DFT results

PBE gives the (100) surface of Ca3SiO (Pm-3m) a WF of 1.89 eV.
r²SCAN+rVV10 gives the PdCsSb (001) surface (P4/nmm) a WF of 1.60 eV.
r2SCAN predicts that the B2 CdAg (221) surface has a WF of 4.12 eV.
PBE predicts that the fcc Pa (111) surface has a WF of 3.29 eV.
r²SCAN+rVV10 predicts that the (010) surface of beta-ZrSi (Cmcm) has a WF of 3.21 eV.
r2SCAN predicts that the PbPd2Ba2 (100) surface (C2/c) has a WF of 2.12 eV.
r2SCAN predicts that the CuPtPd (100) surface (C2/m) has a WF of 5.26 eV.
r2SCAN gives the NiSrSi3 (100) surface (I4mm) (ISPIN = 1) a WF of 3.68 eV.
r2SCAN gives the ε-SnAg3 (001) surface (Pmmn) a WF of 4.35 eV.
PBE predicts that the L10 HgPt (100) surface has a WF of 4.45 eV.
PBE predicts that the WAs (001) surface (P4/nmm) has a WF of 4.69 eV.
r2SCAN predicts that the PdLaSi3 (100) surface (I4mm) has a WF of 3.72 eV.
PBE gives the (0001) surface of ThTc2 (P63/mmc) a WF of 2.80 eV.
r2SCAN predicts that the (103) surface of ThFe2Si2 (I4/mmm) (no spin) has a WF of 3.89 eV.
r2SCAN predicts that the ScGe (010) surface (Cmcm) has a WF of 2.78 eV.
PBE gives the Pt2BaCs (001) surface (Pmmn) a WF of 1.28 eV.